DFT results

Q: What does r²SCAN+SOC give for a (001)-oriented surface of MgLa$_2$ [Cmcm] (11.4 Å film) (remark: doubtful: it includes the strain energy of another functional's geometry)?
A: The surface energy γ is 0.8 J/m^2.

Task: estimate the HISS result for the (11-20) surface of Sc4Pt2AgZn [R-3m] (9.3 Å film) (remark: doubtful: it includes the strain energy of another functional's geometry).
Answer: surface energy γ 1.3 J/m^2

Q: What does hybrid DFT (HSE06) give for K$_2$Li$_3$AgV$_2$O$_8$ [P$\bar{4}$]?
A: The E$_{mix}$ (ref. KAg$_2$VO$_4$ and KLi$_2$VO$_4$, both I$\bar{4}$2m) is -2.758 meV per atom.

Q: What does DFT (r2SCAN) give for a neutral N interstitial defect (N$_{i}$) in HfZr$_5$C$_5$ [P$\bar{1}$] (33-atom cell, from the pure elements)?
A: The formation enthalpy is -4.7 eV.

Task: estimate the hybrid DFT (HSE06) result for TiV$_2$Mn [Immm].
Answer: DOS within ~0.2 eV of E$_F$ 0.687 states/eV per atom and mean Fermi speed 3.869 10⁵ m/s

Q: What does DFT (PBEsol) give for Ge substituting for In (8-fold site) in IrIn3 [P42/mnm] (1 in 24)?
A: The substitution energy is 0.7 eV.

Task: estimate the DFT (r2SCAN) result for the (001) surface of ZrB12 [Fm-3m] (11.0 Å film).
Answer: DOS within ~0.2 eV of E$_F$ 0.153 states/eV per atom

Q: What does DFT (LDA) give for Pd substituting for W in D019 WIr3 [P63/mmc] (1 in 6)?
A: The DOS within ~0.4 eV of E$_F$ is 0.690 states/eV per atom.

Q: What does r²SCAN+SOC give for Sr$_2$Au$_2$Ge$_3$ [Cmcm]?
A: The DOS within ~0.4 eV of E$_F$ is 0.311 states/eV per atom.

Task: estimate the rev-vdW-DF2 result for a Lu dopant on a W site (Lu$_{W}$) in WAl$_5$ [P6$_3$22] (1 in 8) (remark: doubtful: it includes the strain energy of another functional's geometry).
Answer: substitution energy 0.6 eV

Task: estimate the HISS result for a Ge dopant on an Al site (Ge$_{Al}$) (site 2 of 3) in MoAl$_5$ [P6$_3$22] (1 in 30).
Answer: DOS within ~0.4 eV of E$_F$ 0.156 states/eV per atom

Q: What does DFT (PBEsol) give for a neutral Al-on-Ni antisite (6-fold site) in Ni2CuAl5 [R3m] (32-atom cell)?
A: The DOS within ~0.4 eV of E$_F$ is 0.448 states/eV per atom.

Q: What does DFT (r2SCAN) give for a (001)-oriented surface of MgZrRh [Pnma] (12.2 Å film)?
A: The WF is 3.4 eV.

Task: estimate the DFT (PBEsol) result for a (001)-oriented surface of BaIn [Cmcm] (5.5 Å film).
Answer: WF 2.5 eV

Q: What does HSEsol give for an atomically thin sheet of Hf$_3$S$_3$Se$_2$Te [R3] (1 layer)?
A: The theoretical minimum direct band gap is 2.011 eV.

Q: What does GW (G0W0 from PBEsol) give for Hf$_4$TeSe$_3$H$_4$I$_4$ [R3m]?
A: The theoretical band-gap energy is 2.6 eV.

Task: estimate the DFT (PBEsol) result for a Co dopant on a Ni site (Co$_{Ni}$) (site 4 of 5) in WNi$_{12}$Zn$_3$ [P4/mmm] (8.33% Co).
Answer: DOS within ~0.4 eV of E$_F$ 1.058 states/eV per atom, spin polarization near E$_F$ -30.74 %, total magnetization of the cell 3.342 μ_B and maximum atom-resolved spin moment 0.470 μ_B

Task: estimate the DFT (r2SCAN) result for a neutral C interstitial defect (C$_{i}$) in Fe$_{13}$Si$_3$ [Pm$\bar{3}$m] (32-atom cell).
Answer: DOS within ~0.4 eV of E$_F$ 0.651 states/eV per atom, spin polarization near E$_F$ -29.34 %, total magnetization of the cell 54.67 μ_B and maximum atom-resolved spin moment 2.652 μ_B

Task: estimate the DFT (r2SCAN) result for a (11$\bar{2}$0)-oriented surface of SrRhAs [P6$_3$/mmc] (4.2 Å film).
Answer: DOS within ~0.2 eV of E$_F$ 0.628 states/eV per atom

Task: estimate the hybrid DFT (HSE06) result for a Cl dopant on an O site (Cl$_{O}$) (site 1 of 2) in paramelaconite (Cu$_4$O$_3$) (1 in 12) (remark: doubtful: the average over energy may be far from the value at the Fermi level itself, and can even change the other way).
Answer: DOS within ~0.4 eV of E$_F$ 0.107 states/eV per atom and spin polarization near E$_F$ -100 %

Task: estimate the DFT (PBEsol) result for TiBiAl$_2$O$_6$ [R3].
Answer: DOS within ~0.4 eV of E$_F$ 0.377 states/eV per atom, spin polarization near E$_F$ 92.57 % and maximum atom-resolved spin moment 0.705 μ_B

Q: What does PET-OMat-S (machine-learned potential) give for a neutral missing N atom (v$_{N}$) (next to 3 Sc and 1 Sn) in Sc$_2$ZnSnN$_4$ [Pm] (32-atom cell, from the pure elements)?
A: The formation enthalpy is 2.4 eV.

Task: estimate the DFT (r2SCAN) result for Ba$_6$Se$_5$ [C2/m].
Answer: average bond length from Se to its 6 closest atoms 3.318 Å

Task: estimate the DFT (r2SCAN) result for Ti2Cu3Ga [P2/m].
Answer: unit-cell parameter a 3.929 Å, unit-cell parameter b 3.654 Å, c 6.136 Å, theoretical density 7.086 g/cm³, mean nearest-neighbor separation 2.654 Å and average bond length from Ti to its 12 closest atoms 2.705 Å

Task: estimate the DFT (PBEsol) result for InGa$_4$Bi [F$\bar{4}$3m].
Answer: E$_{form}$ 0.1 eV atom⁻¹

Task: estimate the rVV10 result for an atomically thin sheet of InNbO$_3$ [R$\bar{3}$] (1 layer).
Answer: ionisation energy 5.7 eV

Q: What does DFT (PBEsol) give for RbAgH2Br4 [I222] (remark: without LO-TO splitting)?
A: The highest Γ-point phonon frequency is 962 cm⁻¹.

Q: What does DFT (PBEsol) give for the (010) surface of Mg3Zn3S5Se [Cm] (5.9 Å film)?
A: The theoretical band-gap energy is 2.6 eV.

Task: estimate the PET-OMat-S (machine-learned potential) result for CoPt$_6$Ni$_5$ [Cmmm].
Answer: E$_{form}$ -0.1 eV atom⁻¹

Task: estimate the r²SCAN+D3(BJ) result for a sheet of Sn2O3 [C2/m] (2 layers).
Answer: cleaving energy 0.4 J/m^2

Q: What does SevenNet-l3i5 (machine-learned potential) give for GaAlAsSb [Pmm2]?
A: The E$_{form}$ is -0.3 eV atom⁻¹.

Task: estimate the revTPSS result for an atomically thin sheet of beta-tellurium monoiodide (2 layers).
Answer: ionisation energy 5.9 eV